Simulation summary

When the (100) surface of BaMgPt2Al [I-4m2] (4.3 Å film) is calculated with rVV10 (remark: doubtful), the density of states within about 0.2 eV of the Fermi energy is 0.572 states/eV per atom.
We ran PBEsol on a (10$\bar{1}$0)-oriented HfScP$_{2}$ surface [R$\bar{3}$m, rhombohedral] (6.4 Å film) and found that its density of states within about 0.2 eV of the Fermi energy is 0.703 states/eV per atom.
When a (110) thin film of PtSc (about 14 Å thick) is calculated with HSE06, the density of states within about 0.2 eV of the Fermi energy is 0.496 states/eV per atom.
When ordered InP$_{0.4}$Sb$_{0.6}$ [Immm, orthorhombic] is calculated with BEEF-vdW, the density of states within about 0.2 eV of the Fermi energy is 0.553 states/eV per atom.
When a (10$\bar{1}$0)-oriented ZnNiCe surface [P$\bar{6}$2m, hexagonal] (11.9 Å film) is calculated with PBEsol, the density of states within about 0.2 eV of the Fermi energy is 2.031 states/eV per atom, the near-E$_{F}$ spin polarization is 36.68 % and the largest on-site spin moment is 0.729 Bohr magnetons.
We ran PBEsol on a (100)-oriented Cu$_{2}$AgPt surface [I4/mmm, tetragonal] (8.0 Å film) (remark: doubtful) and found that its density of states within about 0.2 eV of the Fermi energy is 0.384 states/eV per atom.
We ran r2SCAN on the (110) surface of Y4PtIn3 [P4/mmm] (12.5 Å film) and found that its density of states within about 0.2 eV of the Fermi energy is 0.633 states/eV per atom.
When Tl$_{3}$Eu [Pm$\bar{3}$m, cubic] is calculated with r2SCAN, the density of states within about 0.2 eV of the Fermi energy is 0.714 states/eV per atom, the average v$_{F}$ is 6.527 10⁵ m/s, the near-E$_{F}$ spin polarization is 23.45 % and the largest on-site spin moment is 6.532 Bohr magnetons.
We ran v2-sregTM on a (10$\bar{1}$0)-oriented Al$_{3}$CuIr$_{2}$Hf$_{3}$ surface [P$\bar{6}$2m, hexagonal] (12.4 Å film) (remark: doubtful) and found that its density of states within about 0.2 eV of the Fermi energy is 0.568 states/eV per atom.
We ran TM on BiSnIn [P3m1, trigonal] and found that its density of states within about 0.2 eV of the Fermi energy is 0.553 states/eV per atom and its average v$_{F}$ is 10.59 10⁵ m/s.
We ran PBEsol on a (100) thin film of Al$_{2}$GaV$_{5}$ (about 9 Å thick ({110} on the underlying tetragonal axes), with In for the outermost Al) and found that its density of states within about 0.2 eV of the Fermi energy is 0.890 states/eV per atom.
When a (10$\bar{1}$1)-oriented Sn$_{4}$AgCo$_{2}$ surface [R$\bar{3}$m, rhombohedral] (3.6 Å film) is calculated with r2SCAN+rVV10 (remark: doubtful), the density of states within about 0.2 eV of the Fermi energy is 0.726 states/eV per atom.